compound	space group	case	method	remark	result
BiTaS4	P-6m2	-	LDA	-	average DOS within approximately ±0.2 eV of the Fermi level 0.753 states/eV per atom
InBP2	R3m	-1.2% biaxial strain in the (0001) plane	GGA-PBE	-	average DOS within approximately ±0.2 eV of the Fermi level 0.131 states/eV per atom
CoRuCu	P3m1	-	GGA-PBEsol	-	average DOS within approximately ±0.2 eV of the Fermi level 1.279 states/eV per atom; spin polarisation near the Fermi level -23.26 %; largest atomic spin magnetic moment 1.270 Bohr magnetons
ordered Sn1.5Ge0.5C	I-4m2	-0.75% uniaxial strain along [110]	GGA-PBE	-	average DOS within approximately ±0.2 eV of the Fermi level 0.132 states/eV per atom; strain-induced change in total energy 0.422 meV/atom; stress along the uniaxial loading direction (positive for tension) -0.723 GPa
AlB2-type TaB2	P6/mmm	-	LDA	-	average DOS within approximately ±0.2 eV of the Fermi level 0.308 states/eV per atom; mean Fermi velocity ⟨v_F⟩ 9.214 10⁵ m/s
TlGaBi2	P-4m2	on the lattice of InGaBi2	GGA-PBEsol	doubtful	average DOS within approximately ±0.2 eV of the Fermi level 0.289 states/eV per atom
CdPbSn	Fmmm	-	r2SCAN+rVV10	-	average DOS within approximately ±0.2 eV of the Fermi level 0.415 states/eV per atom
MgNiPCl	I-4m2	-	GGA-PBE	-	average DOS within approximately ±0.2 eV of the Fermi level 0.750 states/eV per atom
PtPd2NiSi4	P4mm	-1.2% biaxial strain in the (001) plane	GGA-PBEsol	doubtful: the k-mesh, or the interpolation on it, may be too coarse	average DOS within approximately ±0.2 eV of the Fermi level 0.267 states/eV per atom
Sn4C3Ge	P3m1	-	r2SCAN+rVV10	-	average DOS within approximately ±0.2 eV of the Fermi level 0.205 states/eV per atom
BiTaSe4	-	ultrathin sheet, +1% uniaxial strain in its plane, at right angles to a shortest lattice vector	LDA (VWN)	-	average DOS within approximately ±0.2 eV of the Fermi level 0.295 states/eV per atom
In2B2P3As	Pmm2	+1.5% biaxial strain in the (100) plane	LDA	-	average DOS within approximately ±0.2 eV of the Fermi level 0.171 states/eV per atom
SiGe	P63/mmc	-	GGA-PBE	-	average DOS within approximately ±0.2 eV of the Fermi level 0.353 states/eV per atom; mean Fermi velocity ⟨v_F⟩ 11.78 10⁵ m/s; energy relative to wurtzite 299.6 meV/atom
Li2NbOsO6	R3	-1.2% biaxial strain in the (0001) plane	GGA-PBEsol	-	average DOS within approximately ±0.2 eV of the Fermi level 0.593 states/eV per atom
TiCo	R-3m	-	LDA	-	average DOS within approximately ±0.2 eV of the Fermi level 0.958 states/eV per atom; mean Fermi velocity ⟨v_F⟩ 3.995 10⁵ m/s; total-energy difference E − E_P-6m2 -52.20 meV/atom
TaMoSe4	-	sheet, +1.5% uniaxial strain in its plane, at right angles to a shortest lattice vector	rev-vdW-DF2	-	average DOS within approximately ±0.2 eV of the Fermi level 0.570 states/eV per atom
W2IrNi	Pmm2	-	GGA-PBE	-	average DOS within approximately ±0.2 eV of the Fermi level 0.681 states/eV per atom; mean Fermi velocity ⟨v_F⟩ 4.212 10⁵ m/s
SnSi2CGe2	Imm2	+4.5% shear strain between [001] and [100]	PW91	-	average DOS within approximately ±0.2 eV of the Fermi level 0.224 states/eV per atom
Pt2IrNiGe4	Pm	at 1.5 GPa	RPBE	-	average DOS within approximately ±0.2 eV of the Fermi level 0.314 states/eV per atom
ZrPtSi2	Pmc21	-2% uniaxial strain along [010]	GGA-PBEsol	-	average DOS within approximately ±0.2 eV of the Fermi level 0.508 states/eV per atom; strain-induced change in total energy 4.066 meV/atom; stress along the uniaxial loading direction (positive for tension) -3.950 GPa
BaPd2P2	P4/mmm	-	r²SCAN	doubtful	average DOS within approximately ±0.2 eV of the Fermi level 0.238 states/eV per atom
Sn3Si7	R3m	+1.5% biaxial strain in the (0001) plane, other dimensions held	GGA-PBEsol	-	average DOS within approximately ±0.2 eV of the Fermi level 0.049 states/eV per atom; strain-induced change in total energy 5.410 meV/atom; half-trace of the in-plane stress tensor (compression negative) 2.402 GPa
AuCuNiSn	Pmm2	-	r²SCAN	-	average DOS within approximately ±0.2 eV of the Fermi level 0.407 states/eV per atom
In2GaPAs2	Immm	at 2 GPa	GGA-PBEsol	-	average DOS within approximately ±0.2 eV of the Fermi level 0.513 states/eV per atom
Se	C2/m	at 1.5 GPa	GGA-PBEsol	doubtful: the k-mesh, or the interpolation on it, may be too coarse	average DOS within approximately ±0.2 eV of the Fermi level 0.151 states/eV per atom; mean Fermi velocity ⟨v_F⟩ 6.225 10⁵ m/s
CuIn4	I4/mmm	+1% uniaxial strain along [001]	AM05	-	average DOS within approximately ±0.2 eV of the Fermi level 0.404 states/eV per atom
IrCoGeSi	P21	+2% uniaxial strain along [001]	GGA-PBEsol	doubtful: the average over energy may be far from the value at the Fermi level itself, and can even change the other way	average DOS within approximately ±0.2 eV of the Fermi level 0.309 states/eV per atom
ZrSi2	Fddd	-	GGA-PBEsol	-	average DOS within approximately ±0.2 eV of the Fermi level 0.336 states/eV per atom
ordered W0.6Mo0.4	C2/m	-1% biaxial strain in the (010) plane	GGA-PBE	-	average DOS within approximately ±0.2 eV of the Fermi level 0.532 states/eV per atom; strain-induced change in total energy 5.109 meV/atom; half-trace of the in-plane stress tensor (compression negative) -5.000 GPa
GaBNSb	R3m	-	rev-vdW-DF2	-	average DOS within approximately ±0.2 eV of the Fermi level 0.205 states/eV per atom
fcc Ir	-	at 10 GPa	GGA-PBE	-	average DOS within approximately ±0.2 eV of the Fermi level 0.928 states/eV per atom; mean Fermi velocity ⟨v_F⟩ 7.834 10⁵ m/s
TaAs2	I4/mmm	-	r²SCAN	-	average DOS within approximately ±0.2 eV of the Fermi level 0.435 states/eV per atom; mean Fermi velocity ⟨v_F⟩ 9.156 10⁵ m/s